| formula | space group | case | theory | remark | result |
|---|---|---|---|---|---|
| V₂IrC (vanadium iridium carbide) | - | (112̄0)-oriented slab, film thickness ~7 Å, plane indexed on the ordered lattice, Ru replacing the outermost Ir atoms | DFT (r2SCAN) | - | electronic density of states near the Fermi level (within about 0.2 eV) 0.777 states/eV per atom |
| ordered Hf₀.₅Ti₀.₅N(112̄0) | R3̄m, no. 166 | t_film = 6.2 Å | hybrid DFT (HSE06) | - | electronic density of states near the Fermi level (within about 0.2 eV) 0.405 states/eV per atom |
| NiCu₃ intermetallic | P6̄m2, no. 187 | - | DFT (r2SCAN) | - | electronic density of states near the Fermi level (within about 0.2 eV) 0.467 states/eV per atom; mean Fermi velocity ⟨v_F⟩ 6.090 10⁵ m/s; spin polarization near E_F -23.20 %; max. atomic spin moment m_s 0.372 μ_B |
| RhZnSn intermetallic | F4̄3m, no. 216 | - | DFT-PBEsol | - | electronic density of states near the Fermi level (within about 0.2 eV) 0.501 states/eV per atom; mean Fermi velocity ⟨v_F⟩ 8.372 10⁵ m/s; Voigt–Reuss–Hill shear modulus 24.76 GPa; Young's modulus (Voigt–Reuss–Hill average) 69.61 GPa; elastic stiffness constant C11 150.6 GPa; elastic stiffness constant C12 109.6 GPa |
| Nb₂CoSi₂ (niobium cobalt silicide) | C2/m, no. 12 | (010)-oriented surface, t_film = 7.3 Å | r2SCAN+rVV10 | - | electronic density of states near the Fermi level (within about 0.2 eV) 0.796 states/eV per atom |
| Sc₄FeCo₃ intermetallic | I4/mmm, no. 139 | (100)-oriented surface, t_film = 6.5 Å | DFT (r2SCAN) | - | electronic density of states near the Fermi level (within about 0.2 eV) 0.794 states/eV per atom; max. atomic spin moment m_s 2.674 μ_B |
| CuS₂ (copper sulfide) | R3̄m, no. 166 | (101̄0)-oriented surface, t_film = 8.4 Å | DFT (r2SCAN) | doubtful: the cells may differ in a second way, such as a distortion that only some of them made, so their differences needn't come from the stated change | electronic density of states near the Fermi level (within about 0.2 eV) 0.344 states/eV per atom |
| ordered SrMg₀.₅Zn₀.₅(110) | Fm3̄m, no. 225 | t_film = 5.6 Å | hybrid DFT (HSE06) | doubtful | electronic density of states near the Fermi level (within about 0.2 eV) 0.585 states/eV per atom |
| 1T-TiSSe | - | atomically thin sheet, thickness 1 layer | rev-vdW-DF2 | doubtful: the k-mesh, or the interpolation on it, may be too coarse | electronic density of states near the Fermi level (within about 0.2 eV) 0.316 states/eV per atom |
| Pt3Ga | I4/mcm | (101) surface, 9.0 Å film | DFT-PBEsol | - | electronic density of states near the Fermi level (within about 0.2 eV) 0.740 states/eV per atom |
| TaWMoSe₆ (tantalum tungsten molybdenum selenide) | Cm, no. 8 | atomically thin sheet, thickness of 2 layers | optB88-vdW | - | electronic density of states near the Fermi level (within about 0.2 eV) 0.425 states/eV per atom |
| Ru₂IrSi₃ (ruthenium iridium silicide) | P4/mmm, no. 123 | (110)-oriented surface, t_film = 8.3 Å | TM | doubtful | electronic density of states near the Fermi level (within about 0.2 eV) 0.264 states/eV per atom |
| VO₂ (vanadium oxide) | I4/m, no. 87 | (100)-oriented surface, t_film = 15.0 Å | DFT (LDA) | - | electronic density of states near the Fermi level (within about 0.2 eV) 0.458 states/eV per atom; spin polarization near E_F 95.66 %; max. atomic spin moment m_s 1.202 μ_B |
| SrGa₂Al intermetallic | Pnma, no. 62 | (001)-oriented surface, t_film = 17.2 Å | hybrid DFT (HSE06) | - | electronic density of states near the Fermi level (within about 0.2 eV) 0.249 states/eV per atom |
| ScZr₄N₅ (scandium zirconium nitride) | I4/m, no. 87 | (110)-oriented surface, t_film = 5.1 Å | DFT (LDA) | - | electronic density of states near the Fermi level (within about 0.2 eV) 0.286 states/eV per atom |
| CeRuSi₃ (cerium ruthenium silicide) | I4mm, no. 107 | (100)-oriented surface, t_film = 4.1 Å | r2SCAN+SOC | - | electronic density of states near the Fermi level (within about 0.2 eV) 1.441 states/eV per atom |